Within RPBE//r2SCAN+rVV10, the etch step H(g) → H (on its neighbour Ge), with the surface's Ge-Ge parted (the first reaction of H• near the Ge-Ge chain bond of (*Ge)(*GeF)2GeF) on F-terminated Ge(110) with one F per top-layer Ge atom (periodic surface cell, 1.36 nm² in area) (remark: not checked against measurements) is found to have a reaction energy from the separated reactants to the product of -1.29 eV.
The reaction Si-H* + MnCp2 → Si-Mn(C5H5)* + CpH (ligand exchange on a hydrogen-ended surface) on Si(100)-(2×1)-H with singly H-terminated dimer atoms (slab model with a 1.18 nm² lateral cell) was studied in HSE06-D3(BJ)//r2SCAN+rVV10 (remark: not checked against measurements; the path was followed in a higher electronic state), where its reaction energy to the adsorbed product state, referenced to the separated reactants, before desorption equals -0.28 eV and its desorption energy of the volatile product equals 0.22 eV.
Within rev-vdW-DF2, the reaction CH3OH* → CH3O* + H* on Rh(100) (remark: not checked against measurements) is found to have a reaction energy at infinite separation of the adsorbed species of -0.36 eV.
Within rev-vdW-DF2//r2SCAN+rVV10, the etch step (*NH)Si(CH3)3 + HF(g) → *NH2 + SiF(CH3)3(g) (HF breaking the last Si-N back bond) on α-cristobalite SiO2(101) with 4.9 single silanols per nm² (1.63 nm² cell) (remark: not checked against measurements) is found to have a ΔE (separated reactants → separated products) of -0.65 eV, an E(adsorbed products) − E(separated reactants) of -1.13 eV and an E_des of the gaseous product of 0.48 eV.
Within RPBE//r2SCAN+rVV10, the etch step *TiCl2 + *Cl → TiCl3(g) (the Ti is an adatom, and takes Cl from the terrace) on Ti(0001) with 3.4 Cl per nm² on its terrace (1.19 nm² cell) (remark: not checked against measurements; its electronic state is in doubt; r2SCAN+rVV10's magnetism here may be an artefact; the open-shell product is less sure) is found to have a ΔE_rxn (to separated products) of 3.38 eV, an energy to desorb the gaseous product of 2.87 eV and a ΔE_des of the volatile product from its most stable adsorbed configuration located of 3.17 eV.
Within optB88-vdW//rev-vdW-DF2, the reaction TaH3Cp2* → TaH3(Cp)* + (Cp)* on N-terminated ε-TaN(10-11) (remark: this method puts whole depositions too far uphill; an adsorbate's ring lies on the surface, and has nearly left its metal) is found to have a reaction energy at infinite separation of the adsorbed species of -1.98 eV.
The reaction In-O + H2S → In-SH + H-O of one molecule with one In-O bond in InGaZnO4 (amorphous) (one reaction site selected for a low transition state, bond length 2.09 Å, 5 O on the attacked In, 1 Zn and 2 In on the leaving O, angles to that bond at O of 93° and 132°) was studied in PBE0-D3(BJ) on r2SCAN+rVV10 geometries (remark: the same calculation in r2SCAN+rVV10 missed its lab check on reaction energies; a learned potential made the glass; other bonds change too; the search is unsure in glasses with a metal; the molecule falls apart with next to no barrier; includes a lasting rearrangement of the glass), where its energy of the product minus that of the free molecule plus the empty glass equals -0.26 eV.
Within rev-vdW-DF2, *SiI4 → *SiI3 + *I on the Co/Si-terminated CoSi2(110) facet (remark: not checked against measurements) is found to have a reaction energy at infinite separation of the adsorbed species of -1.50 eV.
the reaction HfH(cyclo[CCHCHCHCH])Cp(NH)Cl* → Hf(cyclo[CCHCHCHCH])Cp(NH)Cl* + H* on Hf/N-terminated HfN(100) was studied in optB88-vdW//rev-vdW-DF2 (remark: this method puts whole depositions too far uphill), where its reaction energy at infinite separation of the adsorbed species equals 0.72 eV.
Within RPBE//rev-vdW-DF2, the surface reaction CHC(O)CHC(CH)O* + O* ⟶ CHC(O)CC(CH)O* + OH* on the Ir(100) slab (remark: not checked against measurements) is found to have a reaction energy at infinite separation of the adsorbed species of -0.82 eV.
the reaction HCOOH* → HCO* + OH* on Ru(10-15) precovered with 1.2 dmpd per nm² (1.69 nm² cell, dmpd: 2,4-dimethylpentadienyl) was studied in r2SCAN+rVV10//rev-vdW-DF2 (remark: not checked against measurements), where its reaction energy at infinite separation of the adsorbed species equals -1.21 eV.
The reaction Ge-Se + HBr → Ge-Br + H-Se of one molecule with one Ge-Se bond in GeSe2 (amorphous) (for cleavage of one 2.5 Å bond selected for a low transition-state energy, where the attacked Ge has 3 Se neighbors and the departing Se has 2 Ge neighbors, with an Ge–Se–Ge angle of 93°) was studied in r2SCAN+rVV10 (remark: this method missed its lab check on reaction energies; a learned potential made the glass), where its energy of the product minus that of the free molecule plus the empty glass equals -0.18 eV.
Within rev-vdW-DF2//r2SCAN+rVV10, the reaction NMe2* → MeN=CH2* + H* (ligand's decomposition on a metal; following HNMe2 → NMe2* + H) on bare Cu(111) (0.88 nm² cell) (remark: not checked against measurements) is found to have a reaction energy, E(products) − E(reactants) of 0.15 eV.
Within r2SCAN+rVV10//rev-vdW-DF2, the surface reaction CH3OH_ads → CH2OH_ads + H_ads on tetragonal MoSi2(110) terminated by both Mo and Si atoms (remark: not checked against measurements) is found to have a reaction energy at infinite separation of the adsorbed species of 0.58 eV.
CH2C(CH2)N* → CH2C(CH)N* + H* on Al/Cu-terminated η2-CuAl(001) (axes b < c < a) was studied in optB88-vdW//rev-vdW-DF2 (remark: not checked against measurements; the surface itself rearranges), where its reaction energy at infinite separation of the adsorbed species equals 1.06 eV.
the reaction Ti(C6H6)* → Ti* + C6H6* on Si/Ti-terminated Ti5Si3(0001) was studied in rev-vdW-DF2 (remark: this method puts whole depositions too far uphill; the program warned about an electronic state), where its reaction energy at infinite separation of the adsorbed species equals 0.37 eV.
The reaction Si-C + H2 → Si-H + H-C of one molecule with one Si-C bond in Si46N32C26H28 model of a-SiCN:H at 21 at% H (lowest among the bonds of this kind examined) was studied in r2SCAN on r2SCAN+rVV10 geometries (remark: the same calculation in r2SCAN+rVV10 missed its lab check on reaction energies; the glass is a bond-switching model; this glass's gap and easiest reactions may be those of defects), where its energy of the product minus that of the free molecule plus the empty glass equals -1.42 eV.
Within optB88-vdW//rev-vdW-DF2, acetylacetonate deligation of adsorbed Al(acac)(CH3)2 to Al(CH3)2* + acac* on the Ni(111) surface (acac: acetylacetonate) (remark: this method puts whole depositions too far uphill; a pose with a barely broken bond is lower) is found to have a reaction energy at infinite separation of the adsorbed species of 0.84 eV.
Within rev-vdW-DF2, the reaction SiBr2N(CH3)2* → SiBrN(CH3)2* + Br* on Si-terminated Mo5Si3(110) (remark: not checked against measurements) is found to have a reaction energy at infinite separation of the adsorbed species of -0.70 eV.
the reaction cyclo[CH2CH2CH2CHCH]* → cyclo[CH2CH2CHCHCH]* + H* on Mo/N-terminated β-Mo2N(001) was studied in optB88-vdW//rev-vdW-DF2 (remark: not checked against measurements), where its reaction energy at infinite separation of the adsorbed species equals -0.29 eV.
Within rev-vdW-DF2//r2SCAN+rVV10, the etch step *GeF2 + *O + HF(g) + HF(g) → *GeF2-F + *O-H + HF(g) (HF splitting its H-F bond over GeF2 and O, with a second HF as the proton's relay) on fluorinated r-GeO2(110) with 5.6 terminal F and 5.6 μ-F per nm² (Ge site with starting neighbours O 1.84, O 1.84, O 1.86, O 1.86, F 1.92, F 1.92 Å, cell area 1.07 nm²) (remark: not checked against measurements; other bonds change too; sensitive to the slab's thickness; the product isn't quite the equation's) is found to have a ΔE (separated reactants → separated products) of 1.54 eV, an E(adsorbed products) − E(separated reactants) of 1.19 eV and an E_des of the gaseous product of 0.34 eV.
Within optB88-vdW//rev-vdW-DF2, the reaction HF* → F* + H* on Pt(111) (remark: not checked against measurements) is found to have a reaction energy at infinite separation of the adsorbed species of 0.53 eV.
CH2_ads → CH_ads + H_ads on aluminum-terminated Ni2Al3(10-11) was studied in RPBE//rev-vdW-DF2 (remark: not checked against measurements), where its reaction energy at infinite separation of the adsorbed species equals -0.43 eV.
the reaction AlCl3* + CuI* → AlCl3I* + Cu* on Al/Cu-terminated θ-CuAl2(101) was studied in RPBE//rev-vdW-DF2 (remark: this method puts whole depositions too far uphill), where its reaction energy at infinite separation of the adsorbed species equals 0.76 eV.
Within r2SCAN+rVV10//rev-vdW-DF2, AlCl2* dissociation to AlCl* + Cl* on the (110) face of Al-terminated D0₂₃ (ZrAl3-type) ZrAl3 (remark: this method puts whole depositions too far uphill) is found to have a reaction energy at infinite separation of the adsorbed species of 0.02 eV.
Within RPBE//rev-vdW-DF2, SiH3CH3* → CH3* + SiH3* on Cl-precovered, Si-terminated NiSi2(111) (9.5 Cl/nm²) (slab area 1.15 × 10⁻¹⁴ cm² per cell) (remark: not checked against measurements; the surface itself rearranges; the layer rearranges into a higher form than its reference, and a lower one may exist) is found to have a reaction energy at infinite separation of the adsorbed species of 2.57 eV.
the reaction Ni(dmap)2* → Ni(dmap)* + dmap* on Ni/Si-terminated NiSi(010) (axes b < a < c) (dmap: 1-dimethylamino-2-propoxide) was studied in rev-vdW-DF2 (remark: this method puts whole depositions too far uphill), where its reaction energy at infinite separation of the adsorbed species equals -2.15 eV.
Within rev-vdW-DF2 on r2SCAN+rVV10 geometries, the reaction Si-O + HCl → Si-Cl + H-O of one molecule with one Si-O bond in amorphous SiOCN containing 11 atomic percent hydrogen (modeled as Si40O40N18C10H14) (one bond selected for low TS and product energies, r = 1.63 Å, CN(attacked Si) = 4 O, CN(leaving O) = 2 Si, angle at the leaving atom 144°) (remark: the same calculation in r2SCAN+rVV10 missed its lab check on reaction energies; the glass is a bond-switching model) is found to have an energy of the product minus that of the free molecule plus the empty glass of -0.31 eV.
the reaction HCN* → CH* + N* on Si-terminated NbSi2(10-12) precovered with 3.9 Cl per nm² (1.53 nm² cell) was studied in rev-vdW-DF2 (remark: not checked against measurements), where its reaction energy at infinite separation of the adsorbed species equals -1.02 eV.
The reaction Ge-Se + H2O → Ge-OH + H-Se of one molecule with one Ge-Se bond in GeSe (amorphous) (for cleavage of one representative 2.37 Å bond between the attacked Ge, bound to 2 Se and 2 Ge, and the leaving Se, bridging 2 Ge at 107°) was studied in r2SCAN on r2SCAN+rVV10 geometries (remark: the same calculation in r2SCAN+rVV10 missed its lab check on reaction energies; a learned potential made the glass), where its energy of the product minus that of the free molecule plus the empty glass equals 1.16 eV.
The etch step (*Ge)(*Si)GeCl2 + Cl(g) → (*Ge)GeCl3 + *Si• (Cl• breaking the Ge-Si back bond, from the Ge side; once the site has reacted with 1 Cl2) on Si0.5Ge0.5(100)-(2×1) surface, each dimer atom capped by one Cl (at a site where one Ge atom starts bonded to Cl at 2.18, Cl at 2.27, Si at 2.44, Ge at 2.53 Å, 1.22 nm² cell) was studied in RPBE//r2SCAN+rVV10 (remark: not checked against measurements; includes the strain of a crowded layer; one random arrangement of the alloy; the path was followed in a higher electronic state; without the halogen atom's spin-orbit coupling), where its reaction energy from the separated reactants to the product equals -1.52 eV.
Within rev-vdW-DF2 on r2SCAN+rVV10 geometries, the reaction Hf-O + H2 → Hf-H + H-O of one molecule with one Hf-O bond in amorphous HfAl2O5 (at one 2.11 Å bond picked as typical, with the attacked Hf bonded to 8 O, and the leaving O to 2 Al and 1 Hf at angles of 106° and 113° to the bond) (remark: the same calculation in r2SCAN+rVV10 missed its lab check on reaction energies; a learned potential made the glass; other bonds change too; the search is unsure in glasses with a metal; the attacked bond doesn't fully break) is found to have an energy of the product minus that of the free molecule plus the empty glass of 2.11 eV.